Simulation summary

beta-Si<sub>3</sub>N<sub>4</sub>, Au<sub>Si</sub> center, charge +1, spin 1, about C1 symmetry, nucleus: N with 3 Si at 1.76 to 1.77 Å, 2.5 Å from the atom with the most spin; DD-PBE0 on HSE06 geometries; isotropic ¹⁴N hfcc: 7.74 MHz; dipolar hyperfine coupling T of ¹⁴N (A∥ = A<sub>iso</sub> + 2T): 6.30 MHz; ¹⁴N quadrupole coupling constant e²qQ/h: -0.56 MHz; atomic spin population (Voronoi partitioning): 0.229 electrons
wurtzite GaN (P6<sub>3</sub>mc, #186), H<sub>i</sub> center, charge 0, spin 1/2, about C3v symmetry, nucleus: N with 4 Ga at 1.94 to 1.96 Å, 2.43 Å from the atom with the most spin, mean of 3 alike; hybrid DFT (HSE06) (remark: this charge is never the stable one); isotropic ¹⁴N hfcc: 9.63 MHz; dipolar hyperfine coupling T of ¹⁴N (A∥ = A<sub>iso</sub> + 2T): 2.53 MHz; ¹⁴N quadrupole coupling constant e²qQ/h: -0.08 MHz; atomic spin population (Voronoi partitioning): 0.044 electrons; s-projected spin magnetization within the atom's PAW sphere: 0.004 electrons; atomic p spin population ρ<sub>p</sub> (PAW sphere): 0.031 electrons